Simulation summary

| Crystal | Space group | Case | Functional | Remark | Result |
|---|---|---|---|---|---|
| Zr3NiO | Cmcm | +2.25% biaxial strain in the (010) plane, other dimensions held | PBEsol+DMFT | - | maximum long-time d-shell magnetic moment in the paramagnetic phase 0.045 μ_B; largest equal-time local magnetic moment of any d shell 1.059 μ_B; quasi-particle mass in units of the bare band mass 1.060 |
| manganous bromide | C2/m, monoclinic | - | PBEsol+DMFT | - | maximum long-time d-shell magnetic moment in the paramagnetic phase 4.869 μ_B; largest equal-time local magnetic moment of any d shell 4.881 μ_B |
| Co$_{5}$Ge$_{3}$ | Cmmm, orthorhombic | -1.2% isotropic strain within the (010) plane | PBEsol+DMFT | - | maximum long-time d-shell magnetic moment in the paramagnetic phase 0.388 μ_B; largest equal-time local magnetic moment of any d shell 1.431 μ_B; quasi-particle mass in units of the bare band mass 1.589 |
| Mn$_{3}$Ti$_{2}$Sc | P4/mmm, tetragonal | - | PBEsol+DMFT | - | maximum long-time d-shell magnetic moment in the paramagnetic phase 1.032 μ_B; largest equal-time local magnetic moment of any d shell 2.187 μ_B; quasi-particle mass in units of the bare band mass 1.873 |
| copper(II) metasilicate | Pmma, orthorhombic | (001) biaxial strain, ε$_{∥}$ = -2.4%, ε$_{⊥}$ = 0 | PBEsol+DMFT | not the ground state | maximum long-time d-shell magnetic moment in the paramagnetic phase 0.853 μ_B; largest equal-time local magnetic moment of any d shell 0.934 μ_B |
| Pd$_{2}$FeTi | I4/mmm, tetragonal | - | PBEsol+DMFT | - | maximum long-time d-shell magnetic moment in the paramagnetic phase 2.377 μ_B; largest equal-time local magnetic moment of any d shell 2.628 μ_B |
| Ca2ScRuO6 | C2/m | - | PBEsol+DMFT | - | maximum long-time d-shell magnetic moment in the paramagnetic phase 2.355 μ_B; largest equal-time local magnetic moment of any d shell 2.667 μ_B |
| Al$_{5}$Pt$_{2}$Co$_{2}$Rh | P4/mmm, tetragonal | - | PBEsol+DMFT | - | maximum long-time d-shell magnetic moment in the paramagnetic phase 0.300 μ_B; largest equal-time local magnetic moment of any d shell 1.349 μ_B; quasi-particle mass in units of the bare band mass 1.414 |
| wolframite-type manganese(II) molybdate | - | - | PBEsol+DMFT | not the ground state | maximum long-time d-shell magnetic moment in the paramagnetic phase 4.751 μ_B; largest equal-time local magnetic moment of any d shell 4.778 μ_B |
| FeBe$_{5}$ | F-43m, cubic | ε_[001] = -3%, uniaxial | PBEsol+DMFT | - | maximum long-time d-shell magnetic moment in the paramagnetic phase 0.749 μ_B; largest equal-time local magnetic moment of any d shell 1.734 μ_B; quasi-particle mass in units of the bare band mass 1.732 |
| In$_{5}$Cu$_{3}$Co$_{2}$ | P3m1, trigonal | - | PBEsol+DMFT | - | maximum long-time d-shell magnetic moment in the paramagnetic phase 0.647 μ_B; largest equal-time local magnetic moment of any d shell 1.527 μ_B; quasi-particle mass in units of the bare band mass 2.008 |
| ScCuRbF$_{6}$ | P312, trigonal | - | PBEsol+DMFT | - | maximum long-time d-shell magnetic moment in the paramagnetic phase 0.961 μ_B; largest equal-time local magnetic moment of any d shell 0.981 μ_B |